V_O + N near the interface of a-Al<sub>2</sub>O<sub>3</sub> on a-SiO<sub>2</sub>, 0.6 Å from interface 1 on the amorphous Al<sub>2</sub>O<sub>3</sub> side / HSE06 hybrid DFT (remark: one site in one model; an unsure charge correction; this method missed its lab check) / defect level (+2/+1) above E<sub>V</sub> of a-Al<sub>2</sub>O<sub>3</sub> 1.33 eV / defect level (+1/0) above E<sub>V</sub> of a-Al<sub>2</sub>O<sub>3</sub> 1.80 eV